thermal ALD of TaN on N-terminated ε-TaN(10-11) from TaF5, then NH3, doses: 10 Pa for 2 s then 100 Pa for 10 s, with 5 s purges / a mean-field microkinetic model on rev-vdW-DF2 (worse than guessing on published processes) (remark: this model missed its lab check; the model lacks some of a nitride's states, so a lack of growth may be false; whether it grows is reversed if a metal atom can join or leave the film with one halogen; no growth of TaN; that may be false, as this functional puts deposition too far uphill; the amount may depend on the film's assumed reach) / net GPC (N, 400 °C) 0.17 atoms/nm² / net GPC (Ta, 400 °C) 0.15 atoms/nm²